Computed values

InGa3As2Sb2 (P3m1), (11-20) surface, 10.7 Å film by r²SCAN => nearest-neighbor distance averaged over all atoms 2.527 angstrom, geometric slab thickness excluding atomic radii 9.692 angstrom, minimum distance between any two atoms 2.398 angstrom
ZnZr2 (I4/mmm), (101) surface, 9.5 Å film by GGA-PBE => nearest-neighbor distance averaged over all atoms 2.918 angstrom, geometric slab thickness excluding atomic radii 7.976 angstrom, minimum distance between any two atoms 2.873 angstrom
Ti2NBr (P-6m2), (11-20) surface, 4.6 Å film by GGA-PBE => nearest-neighbor distance averaged over all atoms 2.179 angstrom, geometric slab thickness excluding atomic radii 4.735 angstrom, minimum distance between any two atoms 1.980 angstrom
VAsO5 (vanadyl arsenate) (P-1), nanosheet, number of layers: 2 by PBE+D3(BJ) => nearest-neighbor distance averaged over all atoms 1.678 angstrom, separation of the outermost nuclei along the surface normal 10.16 angstrom, average interlayer spacing 5.776 angstrom
GeSe2Sn (Pmc21), nanosheet, number of layers: 2 by rev-vdW-DF2 => nearest-neighbor distance averaged over all atoms 2.631 angstrom, separation of the outermost nuclei along the surface normal 8.449 angstrom, average interlayer spacing 5.638 angstrom
(100)-oriented Pb6S3SeTe2 surface (C2/m), film thickness 13.2 Å by GGA-PBE => nearest-neighbor distance averaged over all atoms 2.895 angstrom, geometric slab thickness excluding atomic radii 11.47 angstrom, minimum distance between any two atoms 2.792 angstrom
Ga5AlAs6 (Cm), (010) surface, 18.3 Å film by GGA-PBE => nearest-neighbor distance averaged over all atoms 2.483 angstrom, geometric slab thickness excluding atomic radii 16.78 angstrom, minimum distance between any two atoms 2.463 angstrom
(100)-oriented CGeSi2 surface (Pmn21), film thickness 10.2 Å by GGA-PBEsol => nearest-neighbor distance averaged over all atoms 1.991 angstrom, geometric slab thickness excluding atomic radii 9.661 angstrom, minimum distance between any two atoms 1.801 angstrom
(11-20)-oriented BiMn2Sb surface (P-6m2), film thickness 8.4 Å by GGA-PBE => nearest-neighbor distance averaged over all atoms 2.745 angstrom, geometric slab thickness excluding atomic radii 6.677 angstrom, minimum distance between any two atoms 2.716 angstrom
cobalt copper silicide CoCuSi2 (Pmn21), (100)-oriented surface, film thickness 10.2 Å by GGA-PBE => nearest-neighbor distance averaged over all atoms 2.262 angstrom, geometric slab thickness excluding atomic radii 8.431 angstrom, minimum distance between any two atoms 2.190 angstrom
(11-20)-oriented 2H-silver aluminate surface, film thickness 4.3 Å by GGA-PBEsol => nearest-neighbor distance averaged over all atoms 1.866 angstrom, geometric slab thickness excluding atomic radii 2.968 angstrom, minimum distance between any two atoms 1.759 angstrom
HfS2Se2Sn (Pm), nanosheet, 1 layer thick by PBE+D3(BJ) => nearest-neighbor distance averaged over all atoms 2.579 angstrom, separation of the outermost nuclei along the surface normal 3.117 angstrom, unit cell dimension a 3.663 angstrom, b lattice parameter 6.547 angstrom
In2S3 (R-3), (11-20) surface, 6.5 Å film by DFT-LDA => nearest-neighbor distance averaged over all atoms 2.436 angstrom, geometric slab thickness excluding atomic radii 5.590 angstrom, minimum distance between any two atoms 2.370 angstrom
MoS5SeW2 (Cm), nanosheet, 1 layer thick by r²SCAN+D3(BJ) => nearest-neighbor distance averaged over all atoms 2.415 angstrom, separation of the outermost nuclei along the surface normal 3.294 angstrom, unit cell dimension a 3.193 angstrom, b lattice parameter 16.58 angstrom
(11-20)-oriented BrN2ScV2 surface (P-6m2), film thickness 9.4 Å by GGA-PBE => nearest-neighbor distance averaged over all atoms 2.070 angstrom, geometric slab thickness excluding atomic radii 9.947 angstrom, minimum distance between any two atoms 1.843 angstrom
indium aluminum arsenide InAl2As3 (P3m1), (11-20)-oriented surface, film thickness 8.2 Å by r²SCAN => nearest-neighbor distance averaged over all atoms 2.464 angstrom, geometric slab thickness excluding atomic radii 7.071 angstrom, minimum distance between any two atoms 2.415 angstrom